According to DFT (LDA), a (10-10) film of Hf2Ni4ZnGa (about 10 Å thick) has a mean density of states in a window of roughly ±0.2 eV centred on E_F of 0.572 states/eV per atom.

According to DFT-r2SCAN, Co1 Fe1 Te4 (#10) has a mean density of states in a window of roughly ±0.2 eV centred on E_F of 0.421 states/eV per atom, a spin polarisation in the vicinity of the Fermi level of -4.20 % and a highest spin moment of any atom of 2.261 μ_B.

According to r2SCAN+rVV10, the (10-10) surface of Co3 Ir1 Nb2 (#194) (film thickness 4.1 Å) has a mean density of states in a window of roughly ±0.2 eV centred on E_F of 1.384 states/eV per atom.

At the r2SCAN+D3(BJ)-ATM level, the (110) surface of Ga1 N1 Zr3 (#63) (film thickness 12.9 Å) shows a mean density of states in a window of roughly ±0.2 eV centred on E_F of 0.736 states/eV per atom.

According to r2SCAN+SOC, the (001) surface of Sc5Rh6Ga (Immm) (6.7 Å film) has a mean density of states in a window of roughly ±0.2 eV centred on E_F of 0.548 states/eV per atom.

At the r2SCAN+rVV10 level, In4 Sc1 Y3 (#123) shows a mean density of states in a window of roughly ±0.2 eV centred on E_F of 0.495 states/eV per atom.

In experiments on As1 Cr2 (P4/nmm), the ordered moment is 0.4 μB (Cu2Sb type, for Cr, site M(I)). At the MS0 level, As1 Cr2 (#129) (remark: doubtful) shows a mean density of states in a window of roughly ±0.2 eV centred on E_F of 0.462 states/eV per atom, a spin polarisation in the vicinity of the Fermi level of -44.54 % and a highest spin moment of any atom of 1.862 μ_B.

At the r2SCAN+D3(BJ)-ATM level, Au2 Cu1 Sn4 (#12) shows a mean density of states in a window of roughly ±0.2 eV centred on E_F of 0.319 states/eV per atom.

According to DFT-r2SCAN, the (100) surface of iron platinum (#12) (film thickness 8.6 Å) has a mean density of states in a window of roughly ±0.2 eV centred on E_F of 0.748 states/eV per atom, a spin polarisation in the vicinity of the Fermi level of -59.85 % and a highest spin moment of any atom of 3.346 μ_B.

According to DFT-r2SCAN, a (0001)-cut slab of La1 Mg3 (roughly 8 Å in thickness, outermost La sites occupied by Cd) (remark: doubtful) has a mean density of states in a window of roughly ±0.2 eV centred on E_F of 0.560 states/eV per atom.

At the optB88-vdW level, the (10-10) surface of Hf2AlB6 (P6/mmm) (13.9 Å film) shows a mean density of states in a window of roughly ±0.2 eV centred on E_F of 0.288 states/eV per atom.

At the SCAN+rVV10 level, the (100) surface of Sr2Pd (I4/mcm) (14.9 Å film) (remark: doubtful) shows a mean density of states in a window of roughly ±0.2 eV centred on E_F of 0.419 states/eV per atom.